When Li2PbGeS4 (I-42m) is calculated with r2SCAN, the average volume per atom is 21 Å^3/atom.

In the lab, bulk ZnS (zincblende, F-43m) shows a band gap of 3.66 eV (300 K, direct). When the (110) facet of sphalerite (zinc sulfide) (5.7 Å film) is calculated with PBE0@PBE, the theoretical energy gap is 4.2 eV.

When ordered InP0.25As0.75 (Cm) is calculated with PBE, the ΔEf is -0.2 eV per atom.

We ran HSE03 on ZrSi2N4 (Fd-3m) and found that its theoretical energy gap is 4.1 eV.

We ran HSEsol on a neutral Mg vacancy in MgZn3Te4 (P-43m) (32-atom cell) and found that its largest on-site spin moment is 0.188 Bohr magnetons.

When the (001) rock salt hafnium nitride surface (20.4 Å film) is calculated with PBE, the specific surface energy is 1.4 J m⁻².

When the (010) surface of CoNiGeSi (Pmn21) (10.5 Å film) is calculated with PBEsol, the work function is 4.7 eV.

We ran PBEsol on a two-dimensional structure of Zn3CoBr8 (remark: doubtful: the cell and its end members may not have kept one structure) and found that its mixing enthalpy ΔH_mix with respect to CoBr2 and ZnBr2 in the same 2D structure is 3.003 meV atom⁻¹.

We ran LDA on the (110) Fe3CoB2 surface (Fmm2) (7.0 Å film) and found that its net magnetization is 1.0 Bohr magnetons per atom.

When the (110) Ti4AgCu surface (P4/mmm) (6.2 Å film) is calculated with PBEsol, the mean nearest-neighbor separation is 2.663 Å, the slab thickness between the outermost nuclei is 4.012 Å and the minimum atomic pair distance r_min is 2.550 Å.

When Co4NiSi10 (C2/m) is calculated with r2SCAN, the DOS near EF (about ±0.4 eV) is 0.249 states/eV per atom.

When the (110) aluminum nitride surface (F-43m) (10.9 Å film) is calculated with MEAM (force field), the specific surface energy is 1.8 J m⁻².